First-principles data

- trigonal barium titanate (space group P-3m1): r2SCAN electron effective mass in the ab plane 1.0 mₑ, me*[001] 1.3 mₑ [measured: BaTiO3 (P4mm): electron mass 6.5 m_e]
- YCu7O12 (space group Im-3): r2SCAN Y 4d electron count per atom (filled states) 1.1, centre of gravity of the occupied Y 4d states with respect to the top of the valence band -3.35 eV, Cu 3d electron count per atom (filled states) 9.0, centre of gravity of the occupied Cu 3d states with respect to the top of the valence band -3.38 eV, O 2p electron count per atom (filled states) 5.0, centre of gravity of the occupied O 2p states with respect to the top of the valence band -3.34 eV
- Ag4Al5 (space group C2/m): r2SCAN Ag 4d electron count per atom (filled states) 9.7, barycentre of the filled part of the Ag 4d band referenced to the Fermi energy -5.84 eV, Al 3p electron count per atom (filled states) 2.3, barycentre of the filled part of the Al 3p band referenced to the Fermi energy -4.24 eV
- monoclinic Co4RhIr3 (space group C2/m): r2SCAN size of the spin moment per cobalt atom with spin-orbit interaction included 2.01 Bohr magnetons
- orthorhombic ZrCo5B2 (space group Immm): r2SCAN plasma frequency ωp 3.40 eV, rms electron group velocity at EF 2.89 ×10⁵ m/s, product of electrical resistivity ρ and carrier mean free path λ 13.9 ×10⁻¹⁶ Ω m², smallest principal plasma frequency 2.90 eV, maximum plasma frequency 3.75 eV, best-axis ρλ 11.4 ×10⁻¹⁶ Ω m²
- PbLu2S4 (space group Pnma): r2SCAN conduction-band effective mass 0.88 mₑ
- trigonal Cs3IBr2 (space group P-3m1): r²SCAN+rVV10 electron effective mass in the ab plane 0.38 mₑ, me*[001] 0.37 mₑ
- trigonal Pt2ZnAl2 (space group P-3m1): r2SCAN closest Pt–Al contact distance 2.49 Å, closest Pt–Zn contact distance 2.59 Å
- monoclinic C2H12Fe2N2O10P2 (space group P2_1/c): r²SCAN+U+rVV10 Vzz(C) 3.34 ×10²¹ V/m², EFG asymmetry parameter η at the C site 0.39, Vzz(P) 2.73 ×10²¹ V/m², EFG asymmetry parameter η at the P site 0.97
- monoclinic Sr2WO5 (space group C2/c): r2SCAN elastic modulus c44 84.4 GPa, elastic modulus c55 56.5 GPa, elastic modulus c66 33.0 GPa, elastic modulus c15 8.7 GPa, elastic modulus c25 -3.2 GPa, elastic modulus c35 -29.0 GPa
- tetragonal ZrPtZn5 (space group P4/mmm): r2SCAN average QTAIM charge of Zr 1.41 e, average QTAIM charge of Pt -1.32 e, average QTAIM charge of Zn -0.02 e
- cubic Y6ScS8 (space group Fm-3m): r2SCAN ΔHf -2.33 eV per atom